DFT results

LAK on r2SCAN geometries run on amorphous InGaZnO₄ quenched at 3 K/ps, O atom (bonded to 1 In, 1 Ga and 1 Zn at 1.80 to 2.06 Å), undefected host, quenched structure no. 5 (remark: such values missed their lab check; a learned potential made the glass) finished: ¹⁷O C_Q = 4.13 MHz